DFT results

At the r2SCAN+U level, MnAlCrO4 in Imma shows a highest phonon frequency of 739 cm-1, a highest longitudinal phonon frequency at gamma of 735 cm-1, a mean phonon frequency of 418 cm-1, a Debye temperature of the mean phonon frequency of 802 K, a widest phonon gap of 0 cm-1 and a zero point energy of 77.8 meV/atom.

According to DFT (r2SCAN), Ir3Si in I4/mcm has a thermal expansion at 300 K (a) of 8.3 ppm/K, a thermal expansion at 300 K (b) of 8.3 ppm/K and a thermal expansion at 300 K (c) of 5.4 ppm/K.

According to PBEsol on HSE06 bands, mobile electrons in alpha-boron in R-3m (remark: The power factor isn't converged with the carriers' mesh of wavevectors) has a conductivity mass at 300 K (a) of 0.63 m_e and a conductivity mass at 300 K (c) of 1.7 m_e.

According to DFT (r2SCAN), orthorhombic Cu3AsS4 in Pmn21 has a vibrational free energy (50 K) of 37 meV/atom, a vibrational free energy (100 K) of 33 meV/atom, a vibrational free energy (200 K) of 16 meV/atom, a vibrational free energy (298 K) of -11 meV/atom, a vibrational free energy (600 K) of -137 meV/atom and a vibrational free energy (1000 K) of -362 meV/atom.

At the r2SCAN+U level, rhombohedral SrMn3(CO3)4 in R32 shows a formation energy of -2.01 eV/atom.

According to r2SCAN+rVV10, NiAs-type lanthanum monoiodide (remark: may be too low, without LO-TO splitting) has a highest phonon frequency of 139 cm-1.

According to r2SCAN+U and HSE06, tetragonal MgCoCr4O8 in I-4m2 (remark: signs depend on the cell's orientation) has a piezoelectric stress coefficient (e15) of 0.12 C/m² and a piezoelectric stress coefficient (e31) of 0.15 C/m².

According to HSE06 + SOC, monoclinic ordered In0.5Al0.5Se in C2/c has a undoped Seebeck coefficient with scattering by density of states (300 K) of -720 μV/K, a undoped Seebeck coefficient with scattering by density of states (600 K) of -400 μV/K and a undoped Seebeck coefficient with scattering by density of states (900 K) of -290 μV/K.

At the r2SCAN + SOC level, electrons in TaO2 in I41/a (remark: The undoped crystal's own electrons and holes change the coefficient by 10 μV/K or more up to 10¹⁹ per cm³ at 600 K and up to 10²⁰ at 900 K, and the second set's often at heavier doping and lower temperature too. Those values hang on the gap, and on giving electrons and holes the same relaxation time. r2SCAN usually makes a gap too narrow. HSE06 gives these bands a gap of 1.32 eV) shows a Seebeck coefficient at 300 K (doping 1e+18 per cm³) of -714 μV/K, a Seebeck coefficient at 300 K (doping 1e+19 per cm³) of -515 μV/K, a Seebeck coefficient at 300 K (doping 1e+20 per cm³) of -319 μV/K and a Seebeck coefficient at 300 K (doping 1e+21 per cm³) of -137 μV/K.

According to r2SCAN+U and HSE06, tetragonal Dy2Mo2O7 in I41/a has a highest polar longitudinal frequency of 684 cm-1.

According to r2SCAN and PBEsol+U, stannite-type Cu2FeGeSe4 has a largest longitudinal e of 0.10 C/m², a largest longitudinal d of 1.4 pC/N, a largest shear d of 3.5 pC/N, a size of hydrostatic d of 0.0 pC/N, a largest longitudinal g of 9.9 mV m/N and a largest thickness coupling k2 of 0.1 %.

At the r2SCAN+U level, NiMnO2F2 in P2/c (at 300 K) shows a lattice thermal conductivity of 16 W/(m K), an isotopically pure lattice thermal conductivity of 16 W/(m K), a lattice thermal conductivity in 100 nm grains of 10 W/(m K), a lattice thermal diffusivity of 5.0 mm²/s, an isochoric heat capacity of 3.12 MJ/(m³ K) and a heat capacity weighted anharmonic linewidth percent of frequency of 0.83.

At the DFT (r2SCAN) level, orthorhombic Pd2B in Pnnm shows a plasma energy (a) of 6.0 eV, a plasma energy (b) of 7.0 eV and a plasma energy (c) of 4.1 eV.

According to DFT (r2SCAN), the indium 3d core state in wolframite indium tantalate in P2/c (reference: indium, in space group 139) has a binding energy from the valence band top of 442.37 eV, a binding energy shift of -1.53 eV, an initial state part of the shift of -3.22 eV and a screening part of the shift of 1.69 eV.

According to DFT (r2SCAN), Sc2MgIr4In in P4/mmm has a plasma energy of 5.3 eV, a root mean square Fermi speed of 0.74 ×10⁶ m/s, a coupling weighted logarithmic mean phonon energy of 16 meV, a coupling weighted root mean square phonon energy of 21 meV, a lambda times mean square phonon energy of 59 meV² and a phonon energy below which half of lambda lies of 14 meV.

According to r2SCAN+U, LiFe5O8 in P4332 (at 300 K) has a median free path (heat carriers) of 140 nm, a median speed (heat carriers) of 4.2 km/s and a median lifetime (heat carriers) of 31 ps.

According to r2SCAN + SOC, holes in alpha-LiAlO2 in R-3m has a highest power factor over relaxation time (300 K) of 28 ×10¹⁰ W/(m K² s), a highest power factor over relaxation time (600 K) of 59 ×10¹⁰ W/(m K² s) and a highest power factor over relaxation time (900 K) of 85 ×10¹⁰ W/(m K² s).

At the HSE06 + SOC level, mobile electrons in trigonal SrBiSbO6 in P-31c shows a Seebeck coefficient at 600 K (doping 1e+18 per cm³) of -493 μV/K, a Seebeck coefficient at 600 K (doping 1e+19 per cm³) of -298 μV/K and a Seebeck coefficient at 600 K (doping 1e+20 per cm³) of -128 μV/K.

At the DFT (r2SCAN) level, low-cristobalite AlPO4 in C2221 shows a largest longitudinal e of 0.25 C/m², a largest longitudinal d of 2.9 pC/N, a largest shear d of 5.4 pC/N, a size of hydrostatic d of 0.0 pC/N, a largest longitudinal g of 84.6 mV m/N and a largest thickness coupling k2 of 3.2 %.

At the HSE06 + SOC level, holes in Hg2SnSe4 in I-4 shows a highest power factor over relaxation time (with a coefficient of at least 100 microvolt per K, 300 K) of 6.8 ×10¹⁰ W/(m K² s) and a highest power factor over relaxation time (with a coefficient of at least 100 microvolt per K, 600 K) of 27 ×10¹⁰ W/(m K² s).

According to DFT (r2SCAN), hexagonal Ba3SrRe2O9 in P63/m (remark: may be too low, without LO-TO splitting) has a highest phonon frequency of 803 cm-1.

According to r2SCAN+rVV10 and r2SCAN, tetragonal cadmium diarsenide in I4122 (remark: signs depend on the cell's orientation) has a piezoelectric strain coefficient (d14) of -5.8 pC/N.

At the r2SCAN+U level, monoclinic Sc2Ti4O9 in Cc (remark: without LO-TO splitting) shows a highest zone-center phonon frequency of 678 cm-1.

According to DFT (r2SCAN), tetragonal Zr2Ni2InSb in I-42d has a strongest infrared line of 222 cm-1, a strongest infrared line's intensity of 672 km/mol, a total infrared intensity of 1905 km/mol and a highest polar longitudinal frequency of 253 cm-1.